1. sinoite (Si<sub>2</sub>N<sub>2</sub>O), nickel replacing silicon, charge +1, spin 5/2, about C1 symmetry, nucleus: Ni with 1 O at 1.75 Å and 3 N at 1.85 to 1.89 Å, part of the defect and with the most spin: HSE06 (remark: transition-metal guests' couplings missed their lab check; much of the isotropic part may be the PAW potential's error; the orbital term is left out, and may be large) ⁶¹Ni isotropic hyperfine coupling constant a<sub>iso</sub> 45.5 MHz
2. C (Fd-3m), Ni on C's site, charge -2, spin 1, about C3v symmetry, nucleus: Ni with 4 C at 1.77 to 1.78 Å, part of the defect and with the most spin: DD-PBE0 on HSE06 geometries (remark: transition-metal guests' couplings missed their lab check; much of the isotropic part may be the PAW potential's error; the orbital term is left out, and may be large) ⁶¹Ni isotropic hyperfine coupling constant a<sub>iso</sub> 23.5 MHz
3. zinc blende SiGe (F-43m), nickel replacing silicon, an ordered alloy, charge -1, spin 1/2, about Cs symmetry, nucleus: Ni with 4 Ge at 2.29 to 2.35 Å, part of the defect and with the most spin: DD-PBE0 on HSE06 geometries (remark: transition-metal guests' couplings missed their lab check; not the lowest state that a search found; not HSE06's ground state; much of the isotropic part may be the PAW potential's error; the orbital term is left out, and may be large) ⁶¹Ni isotropic hyperfine coupling constant a<sub>iso</sub> 15.7 MHz
4. Si, complex formed by gallium at a substitutional site and an interstitial nickel atom, charge 0, spin 1/2, about Cs symmetry, nucleus: Ni with 5 Si at 2.31 to 2.36 Å and 1 Ga at 2.37 Å, part of the defect and with the most spin: r2SCAN on HSE06 geometries (remark: transition-metal guests' couplings missed their lab check; much of the isotropic part may be the PAW potential's error; the orbital term is left out, and may be large) ⁶¹Ni isotropic hyperfine coupling constant a<sub>iso</sub> 39.4 MHz